r2SCAN+rVV10 run on La6NiRu2Cl3 (space group C2/m) finished: average imaginary part of the interband relative permittivity (800–2500 nm) = 15
r2SCAN meta-GGA run on tetragonal NiCrV2 (space group P4/mmm) finished: σ_abs/V for a small spherical nanoparticle in water at λ = 400–700 nm = 8.4 μm²/μm³, σ_abs/V for a small spherical nanoparticle in water at λ = 700–1350 nm = 4.6 μm²/μm³
HSE06 hybrid DFT run on rhombohedral CaC2S2O6F6 (space group R-3) finished: calculated electronic band gap = 8.6 eV
r2SCAN meta-GGA run on orthorhombic TiInCuS4 (space group Imma) finished: average QTAIM atomic volume of Cu = 14.2 Å3, average QTAIM atomic volume of In = 14.6 Å3, average QTAIM atomic volume of Ti = 9.1 Å3, average QTAIM atomic volume of S = 24.5 Å3
r2SCAN meta-GGA run on SrZnO2 (space group Pnma) finished: ΔE(VB1–VB2) = 0.00 eV
r2SCAN meta-GGA run on orthorhombic PtRuFeTa (space group Pmmm) finished: Ta atomic magnetic moment μ(Ta) = -0.28 μB, Fe atomic magnetic moment μ(Fe) = 2.84 μB, Ru atomic magnetic moment μ(Ru) = 0.33 μB, Pt atomic magnetic moment μ(Pt) = 0.08 μB
r2SCAN meta-GGA run on tetragonal Mg2Ge (space group P4/nmm) finished: ħω_p = 3.89 eV, r.m.s. Fermi speed = 6.49 ×10⁵ m/s, ρ·λ = 23.0 ×10⁻¹⁶ Ω m², minimum plasma frequency = 2.85 eV, ħω_p (max) = 4.32 eV, ρλ product along the best axis = 19.2 ×10⁻¹⁶ Ω m²
r2SCAN meta-GGA run on LiTl3O4 (space group I-42m) finished: NN Li–O separation = 2.03 Å, NN Tl–O separation = 2.19 Å
r2SCAN meta-GGA run on orthorhombic BiPtCa (space group Pnma) finished: DOS at E_F = 0.41 per eV per atom
r2SCAN meta-GGA run on monoclinic Au3Ra4 (space group C2/m) finished: real part ε_1 of the complex permittivity for 633 nm light = -7.6, optical dielectric constant (imaginary part, 633 nm) = 9.7
r2SCAN meta-GGA run on Ti2MnNiPd2Al2 (space group P-4m2) finished: worst-axis ρ_0λ = 15.8 ×10⁻¹⁶ Ω m²
r2SCAN+U run on monoclinic MnAs2O7 (space group P21) finished: calculated electronic band gap = 2.0 eV
r2SCAN meta-GGA run on cubic Zn3Ti3O (space group Fd-3m) finished: Ti 3d electron count per atom (filled states) = 3.0, Ti 3d-band center vs. E_F (occupied states) = -1.62 eV, Zn 3d electron count per atom (filled states) = 9.9, Zn 3d-band center vs. E_F (occupied states) = -7.52 eV, O 2p electron count per atom (filled states) = 4.9, O 2p-band center vs. E_F (occupied states) = -7.40 eV
r2SCAN meta-GGA run on cubic ZnPtRuTi (space group F-43m) finished: Zn 3d electron count per atom (filled states) = 10, Zn 3d-band center vs. E_F (occupied states) = -7.52 eV
r2SCAN + SOC run on tetragonal SrH2Br4 (space group I-42d) finished: valence-band spin splitting Δ_v = 0.00 meV, spin-splitting energy ΔE (CB) = 0.00 meV
r2SCAN meta-GGA run on orthorhombic Pd6Fe7 (space group Pbam) finished: smallest iron–iron separation d_min = 2.40 Å, smallest palladium–palladium separation d_min = 2.51 Å, NN Fe–Pd separation = 2.63 Å
r2SCAN+rVV10 run on orthorhombic AlPbRbTe3 (space group Cmcm) finished: formation energy = -0.8 eV per atom
r2SCAN+rVV10 run on KAcS2 (space group R-3m) finished: main component V_zz of the EFG tensor at S = 0.21 ×10²¹ V/m², quadrupole asymmetry parameter for sulfur = 0.00, magnitude of e²qQ/h at the S site = 0.344 MHz, highest-frequency S NQR line = 0.172 MHz
r2SCAN meta-GGA run on tetragonal In5Ba2Ge3 (space group P-4m2) finished: reflectivity for light of wavelength 450 nm = 61 %, reflectivity for light of wavelength 550 nm = 62 %, reflectivity for light of wavelength 633 nm = 61 %, reflectivity for light of wavelength 650 nm = 62 %
r2SCAN meta-GGA run on orthorhombic WKRb2O3F3 (space group Fmm2) finished: Rb 4p electron count per atom (filled states) = 6.0, mean energy of the filled rubidium 4p states measured from the valence band edge = -9.18 eV, K 3p electron count per atom (filled states) = 6.0, mean energy of the filled potassium 3p states measured from the valence band edge = -11.15 eV, W 5d electron count per atom (filled states) = 3.1, mean energy of the filled tungsten 5d states measured from the valence band edge = -3.97 eV
r2SCAN meta-GGA run on Sr4LaZn5 (space group P4/mmm) finished: DOS at E_F = 0.67 per eV per atom
r2SCAN + SOC run on monoclinic C4H5N3S (space group P21/c) finished: valence-band spin splitting Δ_v = 0.00 meV, VB spin-splitting coefficient α = 0.00 eV Å, spin-splitting energy ΔE (CB) = 0.00 meV, conduction-band spin-splitting constant α = 0.00 eV Å
r2SCAN meta-GGA run on rhombohedral Mo4AlS8 (space group R3m) finished: n-type DOS effective mass = 3.9 mₑ, N_c at 300 K = 2e+20 cm^-3, CB1–CB2 separation within the CBM spin channel = 1.21 eV, energy distance to the bottom of the conduction band of opposite spin = 1.05 eV, m_h* = 4.7 mₑ, DOS effective mass m*_DOS (holes) = 5.1 mₑ
r2SCAN+U run on triclinic NiV2P3O12 (space group P-1) finished: conduction-band effective mass = 12.00 mₑ